DFT results

Compound & System & Theory & Remark & Result \\
\hline
B- and P-doped silica glass with B:P:Si = 3:2:14 (simulated as Si$_{28}$B$_6$P$_4$O$_{75}$) & reaction Si-O + H2S → Si-SH + H-O of one molecule with one Si-O bond, lowest found in a search over such bonds & r2SCAN+rVV10 & this method missed its lab check on reaction energies; the glass is a bond-switching model & reaction energy relative to the gas-phase molecule and the pristine glass (negative = exothermic) 0.06 eV \\
unpassivated Ta(110) surface & reaction Si2H6 → SiH3* + SiH3* (dissociative adsorption), 1.23 nm² cell & RPBE//r2SCAN+rVV10 & not checked against measurements; other bonds change too & reaction energy from separated reactants to product -3.96 eV \\
β-Si$_3$N$_4$(0001) at surface densities of 6.0 Cl nm⁻² and 6.0 NH nm⁻² & etch step (*N)2SiCl2 + HCl(g) → (*N)SiCl3 + *NH (HCl breaking the Si-N back bond; once the site has reacted with 1 HCl; the site also has a dative bond to *NH2), 1.50 nm² cell & HSE06-D3(BJ)//r2SCAN+rVV10 & not checked against measurements; includes the relief of any strain from the step before; other bonds change too & product energy relative to the separated reactants -1.21 eV \\
dissociation of adsorbed SiI$_3$ into SiI$_2$* and I* on Si-terminated Mo$_5$Si$_3$(110) & - & RPBE//rev-vdW-DF2 & not checked against measurements & reaction energy with each species adsorbed separately -1.30 eV \\
the reaction Al(CH2CHCH2)(N(CH3)2)* → Al(CH2CHCH2)* + N(CH3)2* on Al-terminated NiAl(100) & - & rev-vdW-DF2 & this method puts whole depositions too far uphill & reaction energy with each species adsorbed separately -0.02 eV \\
loss of one H atom from adsorbed SiH$_4$ to the Mo(321) surface, leaving SiH$_3$* and H*, at a silicon precoverage of 5.4 atoms per nm² & 1.11 nm² cell & RPBE//rev-vdW-DF2 & not checked against measurements; an adsorbed state may be short-lived; it may split as it lands & reaction energy with each species adsorbed separately -0.87 eV \\
reaction Rh(acac)(cod)* → Rh(cyclo[CH2CH2CHCHCH2CHCHCH])(acac)* + H* on Rh(211) & acac: acetylacetonate, cod: 1,5-cyclooctadiene & RPBE//rev-vdW-DF2 & this method puts whole depositions too far uphill; an adsorbate's ring lies on the surface, and has nearly left its metal & reaction energy with each species adsorbed separately -0.84 eV \\
HCOOH(ads) → COOH(ads) + H(ads) on Ir(111) with 1.9 nm⁻² of preadsorbed hexafluoroacetylacetonate & 1.61 nm² cell, hfac: hexafluoroacetylacetonate & rev-vdW-DF2 & not checked against measurements & reaction energy with each species adsorbed separately -0.53 eV \\
reaction Si2H6* → 2 SiH3* on Si-terminated tetragonal WSi2(112) precovered with 14.5 Si per nm² & 1.24 nm² cell & rev-vdW-DF2 & not checked against measurements; the surface itself rearranges; the layer rearranges into a lower form than its reference; an adsorbed state may be short-lived; the search may have missed a lower arrangement of the layer & reaction energy with each species adsorbed separately -1.59 eV \\
fluorinated w-ZnO(0001) bearing 5.6 bridging F per nm² & etch step *ZnF2 + *O + HF(g) + HF(g) → *ZnF2-F + *O-H + HF(g), where F is shared with Zn and Zn (HF splitting its H-F bond over ZnF2 and O, with a second HF as the proton's relay), 1.08 nm² cell & r2SCAN+rVV10 & not checked against measurements; other bonds change too; the polar slab has an unscreened field; the product isn't quite the equation's & ΣE(isolated products) − ΣE(isolated reactants) -0.88 eV; relative energy of the adsorbed product state (separated reactants = 0) -1.85 eV; E$_{des}$ of the gaseous product 0.97 eV \\
the reaction SiH2Cl2* → SiH2Cl* + Cl* on Si-terminated NbSi2(10-12) precovered with 6.5 Br per nm² & 1.53 nm² cell & optB88-vdW//rev-vdW-DF2 & not checked against measurements; the surface itself rearranges; an adsorbed state may be short-lived & reaction energy with each species adsorbed separately 0.55 eV \\
the reaction CH3CHCHC* → CH3CCHC* + H* on Al-terminated Ni2Al3(10-11) & - & rev-vdW-DF2 & not checked against measurements & reaction energy with each species adsorbed separately -0.08 eV \\
H-covered Si(110) with one adatom bound to each topmost Si & etch step (*Si)(*SiH)2SiF + H2O2(g) → (*SiH)2SiF(OH) + *Si(OH) (H2O2 breaking the Si-Si back bond), 1.25 nm² cell & r2SCAN+rVV10 & not checked against measurements & product energy relative to the separated reactants -4.86 eV \\
HfF* decomposition to Hf* + F* on Si-terminated HfSi(210) (axis convention b < c < a) & - & RPBE//rev-vdW-DF2 & this method puts whole depositions too far uphill & reaction energy with each species adsorbed separately 1.08 eV \\
amorphous SiOCN with 11% H (modelled as Si40O40N18C10H14) & reaction Si-O + H2S → Si-SH + H-O of one molecule with one Si-O bond, at one 1.66 Å bond picked as typical, with the attacked Si bonded to 2 O, 1 N and 1 C, and the leaving O to 2 Si at an angle of 120° to the bond & r2SCAN on r2SCAN+rVV10 geometries & the same calculation in r2SCAN+rVV10 missed its lab check on reaction energies; the glass is a bond-switching model; the attacked bond doesn't fully break & reaction energy relative to the gas-phase molecule and the pristine glass (negative = exothermic) 2.72 eV \\
reaction Si3H8* → SiH3SiHSiH3* + H* on Si-terminated CoSi2(111) precovered with 2.7 Me-amd per nm² & 1.49 nm² cell, Me-amd: N,N'-dimethylacetamidinate & rev-vdW-DF2 & not checked against measurements; the layer rearranges into a lower form than its reference; the layer has a lower arrangement that the search missed & reaction energy with each species adsorbed separately -0.39 eV \\